{"formula": "MnTe2Zn", "case": "film with its surfaces parallel to the (10-10) planes, about 11 Å thick", "xc": "PW91", "electronic density of states near the Fermi level (within about 0.2 eV) [states/eV per atom]": 0.407, "electron spin polarization in an energy window around EF [%]": 3.59, "highest spin magnetic moment among all atomic sites [Bohr magnetons]": 4.049}
{"formula": "GeSb2Te4", "sg": "R-3m", "case": "(10-11) surface, 11.0 Å film", "xc": "DFT-PBE", "remark": "doubtful", "electronic density of states near the Fermi level (within about 0.2 eV) [states/eV per atom]": 0.237}
{"formula": "1T-Se2Ta", "case": "2D sheet, 1 layer", "xc": "LDA (VWN)", "electronic density of states near the Fermi level (within about 0.2 eV) [states/eV per atom]": 0.620}
{"formula": "α-OSn", "sg": "P4/nmm", "xc": "PBEsol+D3", "electronic density of states near the Fermi level (within about 0.2 eV) [states/eV per atom]": 0.041}
{"formula": "tetragonal CuTaZr", "sg": "I4mm", "xc": "DFT-PBE", "electronic density of states near the Fermi level (within about 0.2 eV) [states/eV per atom]": 0.943}
{"formula": "tetragonal As2Ru2Sr", "sg": "I4/mmm", "xc": "DFT-r2SCAN", "electronic density of states near the Fermi level (within about 0.2 eV) [states/eV per atom]": 0.317}
{"formula": "AuPt", "case": "film with its surfaces parallel to the (110) planes, about 8 Å thick", "xc": "DFT-PBE", "electronic density of states near the Fermi level (within about 0.2 eV) [states/eV per atom]": 0.874}
{"formula": "α-Pt2Si", "case": "(100) slab, 9.8 Å film", "xc": "DFT-PBEsol", "electronic density of states near the Fermi level (within about 0.2 eV) [states/eV per atom]": 0.417}
{"formula": "VWSi4", "sg": "Cmmm", "case": "(010) surface, 3.9 Å film", "xc": "DFT-PBEsol", "electronic density of states near the Fermi level (within about 0.2 eV) [states/eV per atom]": 1.191}
{"formula": "CaBe2Ge2", "sg": "P4/nmm", "xc": "PBEsol+D3(BJ)", "electronic density of states near the Fermi level (within about 0.2 eV) [states/eV per atom]": 0.140}
{"formula": "cubic IrSn2", "sg": "Fm-3m", "case": "(111) slab, 14.7 Å film", "xc": "DFT-PBEsol", "electronic density of states near the Fermi level (within about 0.2 eV) [states/eV per atom]": 0.585}
{"formula": "orthorhombic CoNiSi2", "sg": "Pmc2_1", "xc": "DFT-PBEsol", "electronic density of states near the Fermi level (within about 0.2 eV) [states/eV per atom]": 0.332}